{"compound": "scheelite-type SrZnF4(101) deposited on monoclinic ScNbO4(010)", "method": "r2SCAN+rVV10", "ideal work of separation [J/m2]": 1.27, "shortest interatomic distance across the interface [Å]": 1.97, "interface dipole [eV]": 0.62}
{"compound": "tetragonal CuMnAs(001) deposited on cubic TaIr3(100)", "method": "r2SCAN+rVV10", "ideal work of separation [J/m2]": 5.49, "shortest interatomic distance across the interface [Å]": 2.69, "work function difference (CuMnAs minus TaIr3) [eV]": -0.75}
{"compound": "cubic KNiF3(100) deposited on cubic AlP(100)", "method": "r2SCAN+rVV10", "ideal work of separation [J/m2]": 1.50, "shortest interatomic distance across the interface [Å]": 1.77, "interface dipole [eV]": -0.10}
{"compound": "rhombohedral RbTbS2(10-14) deposited on zinc-blende AlSb(110)", "method": "r2SCAN+rVV10", "ideal work of separation [J/m2]": 0.50, "shortest interatomic distance across the interface [Å]": 2.35, "interface dipole [eV]": -1.54}
{"compound": "Fm-3m YSe(100) on R-3m Bi4Te3(10-11)", "method": "r2SCAN+rVV10", "remark": "this method failed a lab check: work of separation", "ideal work of separation [J/m2]": 1.03}
{"compound": "tetragonal Nb4N5(100) deposited on orthorhombic SrZnO2(101)", "method": "r2SCAN+rVV10", "remark": "this method failed a lab check: work of separation", "ideal work of separation [J/m2]": 1.46}
{"compound": "monoclinic V2O5(001) deposited on monoclinic NdCuS2(001)", "method": "r2SCAN+rVV10", "ideal work of separation [J/m2]": 0.80, "shortest interatomic distance across the interface [Å]": 2.35, "interface dipole [eV]": 2.05}
{"compound": "cubic GaSb(110) deposited on tetragonal CuGaTe2(110)", "method": "r2SCAN+rVV10", "work of separation W_sep [J/m2]": 1.14, "shortest interatomic distance across the interface [Å]": 2.51, "interface dipole [eV]": -0.05}
{"compound": "Immm CsS(011) on Pnma CaSc2O4(001)", "method": "r2SCAN+rVV10", "ideal work of separation [J/m2]": 0.56, "shortest interatomic distance across the interface [Å]": 2.77, "interface dipole [eV]": -1.52}
{"compound": "P-6m2 NbN(10-10) on Fm-3m CaS(100)", "method": "r2SCAN+rVV10", "remark": "this method failed a lab check: work of separation", "ideal work of separation [J/m2]": 0.41}
{"compound": "I4/mmm Sr2ZnN2(001) on Pm-3m Sr3BiN(100)", "method": "r2SCAN+rVV10", "ideal work of separation [J/m2]": 0.82, "shortest interatomic distance across the interface [Å]": 2.48, "interface dipole [eV]": -0.60}
{"compound": "cubic Ir(111) deposited on trigonal HfS2(0001)", "method": "r2SCAN+rVV10", "remark": "this method failed a lab check: work of separation", "ideal work of separation [J/m2]": 1.11}
{"compound": "orthorhombic Ca2Si(001) deposited on X1-La2SiO5(10-1)", "method": "r2SCAN+rVV10", "ideal work of separation [J/m2]": 1.10, "shortest interatomic distance across the interface [Å]": 2.27, "interface dipole [eV]": 0.12}
{"compound": "Ir(111) coating on Co2Si-structured Ni2Si(210)", "method": "r2SCAN+rVV10", "remark": "this method failed its lab check", "ideal work of separation [J/m2]": 4.25, "adhesion energy W_ad (capped at twice the metal's surface energy) [J/m2]": 4.25, "equilibrium wetting angle θ_eq [degrees]": 62}
{"compound": "tetragonal ZnSnP2(100) deposited on cubic GaP(100), fit 2", "method": "r2SCAN+rVV10", "work of separation W_sep [J/m2]": 2.36, "shortest interatomic distance across the interface [Å]": 2.33, "interface dipole [eV]": -0.51}
{"compound": "cubic GaAs(110) deposited on cubic InP(110)", "method": "r2SCAN+rVV10", "work of separation W_sep [J/m2]": 1.69, "shortest interatomic distance across the interface [Å]": 2.37, "interface dipole [eV]": 0.07}
{"compound": "orthorhombic InVO4(010) deposited on rhombohedral KLaO2(0001)", "method": "r2SCAN+rVV10", "ideal work of separation [J/m2]": 0.40, "shortest interatomic distance across the interface [Å]": 2.68, "interface dipole [eV]": 3.64}
{"compound": "orthorhombic PtSi(100) deposited on monoclinic As2Te3(001)", "method": "r2SCAN+rVV10", "remark": "this method failed a lab check: work of separation", "ideal work of separation [J/m2]": 1.37}
{"compound": "P63/mmc Cr2AlC(0001) on Im-3 IrAs3(110)", "method": "r2SCAN+rVV10", "remark": "this method failed a lab check: work of separation", "ideal work of separation [J/m2]": 3.49}
{"compound": "P63/mmc InSe(0001) on Pnma TcP3(100)", "method": "r2SCAN+rVV10", "ideal work of separation [J/m2]": 0.26, "shortest interatomic distance across the interface [Å]": 3.23, "interface dipole [eV]": -0.08}
{"compound": "monoclinic Pt6Si5(001) deposited on cubic LaMg(110)", "method": "r2SCAN+rVV10", "ideal work of separation [J/m2]": 3.15, "shortest interatomic distance across the interface [Å]": 2.68, "work function difference (Pt6Si5 minus LaMg) [eV]": 1.75}
{"compound": "Fm-3m Ir(111) on P-421m BaS3(100)", "method": "r2SCAN+rVV10", "remark": "this method failed a lab check: work of separation", "ideal work of separation [J/m2]": 2.00}
{"compound": "MAX-phase Ti2AlN(0001) deposited on cubic ScPd3(100)", "method": "r2SCAN+rVV10", "ideal work of separation [J/m2]": 4.69, "shortest interatomic distance across the interface [Å]": 2.37, "work function difference (Ti2AlN minus ScPd3) [eV]": 0.15}
{"compound": "B2 ErMg(100) deposited on orthorhombic ScAlN2(010) [wurtzite (10-10)]", "method": "r2SCAN+rVV10", "remark": "this method failed a lab check: work of separation", "ideal work of separation [J/m2]": 2.08}
{"compound": "monoclinic MoO2(010) deposited on cubic LaPt2(111)", "method": "r2SCAN+rVV10", "ideal work of separation [J/m2]": 3.02, "shortest interatomic distance across the interface [Å]": 2.24, "work function difference (MoO2 minus LaPt2) [eV]": 2.74}
{"compound": "cubic Ba3SnO(100) deposited on orthorhombic PbZrO3(001)", "method": "r2SCAN+rVV10", "remark": "this method failed a lab check: work of separation", "ideal work of separation [J/m2]": 1.15}
{"compound": "cubic La2Hf2O7(110) deposited on hexagonal LiO(11-20)", "method": "r2SCAN+rVV10", "ideal work of separation [J/m2]": 0.91, "shortest interatomic distance across the interface [Å]": 1.85, "interface dipole [eV]": -0.32}
{"compound": "Au(001) coating on FeSi-structured RhSi(110)", "method": "r2SCAN+rVV10", "ideal work of separation [J/m2]": 2.51, "adhesion energy W_ad (capped at twice the metal's surface energy) [J/m2]": 2.51, "metal–substrate distance [Å]": 1.68}
{"compound": "trigonal Ta2C(0001) deposited on tetragonal AgGaSe2(103)", "method": "r2SCAN+rVV10", "remark": "this method failed a lab check: work of separation", "ideal work of separation [J/m2]": 2.73}
{"compound": "Ir(001) coating on orthorhombic perovskite-structured LaGaO3(120)", "method": "r2SCAN+rVV10", "remark": "the interface didn't stay intact; this method failed a lab check: a work of adhesion's change between two substrates", "ideal work of separation [J/m2]": 1.88, "adhesion energy W_ad (capped at twice the metal's surface energy) [J/m2]": 1.88, "equilibrium wetting angle θ_eq [degrees]": 118}
{"compound": "I4/mmm Ca2ZnN2(001) on R-3m Sb2Te2Se(0001)", "method": "r2SCAN+rVV10", "ideal work of separation [J/m2]": 0.53, "shortest interatomic distance across the interface [Å]": 3.27, "interface dipole [eV]": -1.99}
{"compound": "Fd-3m HfW2(110) on Ia-3 Dy2O3(110)", "method": "r2SCAN+rVV10", "remark": "this method failed a lab check: work of separation", "ideal work of separation [J/m2]": 2.45}